## CaY2AlO (P4/mmm)
r²SCAN results
ρ0λ along c: 31.39 10⁻¹⁶ Ω m²

## NaSbOCl4 (C2/m)
BEEF-vdW results
cell volume per atom: 24.8 Å3/atom

## wurtzite GaAs (P63mc), +3% biaxial strain in the (11-20) plane
PET-OMAD-S+D3(BJ) (machine-learned potential) results
wavenumber of the lowest-lying optical phonon at the Brillouin zone centre (negative if imaginary): 55.58 cm⁻¹

## GaO (Immm), +1.5% biaxial strain in the (001) plane
GGA-PBEsol results
strain energy: 3.691 meV/atom
mean in-plane normal stress in the tension-positive convention: 3.469 GPa

## Rb2CdI3Cl (Immm)
EV93 results
conduction-band effective mass: 0.49 mₑ

## PtN2O2 (R-3m)
rev-vdW-DF2 results
remark: without LO-TO splitting
ω_max(Γ): 2339 cm⁻¹

## Cu2IrGa (P4/mmm)
r²SCAN results
wavenumber of the lowest-lying optical phonon at the Brillouin zone centre (negative if imaginary): 133.8 cm⁻¹

## Sr2TiAlO6 (Fm-3m), lattice parameters set to Sr2ZrAlO6 values
HSE results
theoretical band-gap energy: 0.00 eV

## CaScAu2Ga2 (P-3m1)
GGA-PBEsol results
DOS within ~0.2 eV of EF: 0.401 states/eV per atom

## PdAuNiSn2 (P3m1)
MACE-MPA-0 (machine-learned potential) results
E_form: -0.25 eV atom⁻¹

## CaLiIn5 (P4/mmm)
GGA-PBEsol results
E_form: -0.27 eV atom⁻¹

## Hf3S4Se2 (Cm)
HSE06+D3(BJ) results
E_form: -1.76 eV atom⁻¹

## Mg2GeSe4 (Fd-3m), at 3 GPa
BLYP results
cell volume per atom: 23.6 Å3/atom

## Pt3Cd (P-6m2)
r²SCAN results
electron-phonon resistivity at 300 K: 17.0 μΩ-cm

## NbMoN2 (Pnnm)
optB88-vdW results
theoretical band-gap energy: 0.00 eV

## Ag2GeSTe2 (Cmc21)
PET-OMat-S (machine-learned potential) results
wavenumber of the lowest-lying optical phonon at the Brillouin zone centre (negative if imaginary): 23.49 cm⁻¹
isotropic average of the lattice thermal conductivity tensor at 300 K: 0.413 W/mK
average lattice thermal conductivity of the isotopically pure crystal at 300 K: 0.414 W/mK